Computed values

Within r²SCAN+rVV10, the (100) surface of C7H9BrCuN (C2/c) (ending in Cu over H, from the bulk band edges) is found to have an EA of 2.9 eV.
Within HSE06, Pd migration by the interstitial mechanism in Sc2O3 (Ia-3) (bixbyite, charge 0) is found to have a migration barrier in all three dimensions of 0.77 eV.
A random alloy of GaTe0.75Se0.25 (P63/mmc) was studied in HSE06, where its calculated band gap with SOC equals 1.07 eV, its calculated direct band gap equals 1.50 eV and its calculated bowing parameter b of the energy gap equals 0.04 eV.
Within r2SCAN, the (110) face of Nb4B3C2 (#63) (terminated by Nb over Nb and C) is found to have a direction-averaged surface stress (tensile positive) of 1.3 N/m.
Within r²SCAN+U, the (001) surface of MnVF5 (C2/c) (ending in half a plane of MnF over F) is found to have an energy of filled surface states above the top of the valence band of 0.18 eV and a direction-averaged surface stress (tensile positive) of -0.1 N/m.
N on Se's site in Zn2SeS (P-4m2) was studied in HSE06, where its trap level Et − Ev (0/-) equals 0.10 eV and its trap depth Ec − Et (0/-) equals 2.66 eV.
The hydrogen interstitial in B6P (#166) was studied in r²SCAN with HSE06 band edges, where its trap level Et − Ev (+/-) equals 2.36 eV and its trap depth Ec − Et (+/-) equals 0.86 eV.
The (311) face of barium lutetium oxide (BaLu2O4) (#227) (terminated by half a layer of Lu over 2 O) was studied in r2SCAN, where its shift of the outer Lu atoms toward the vacuum, relative to the slab midplane equals -0.07 Å.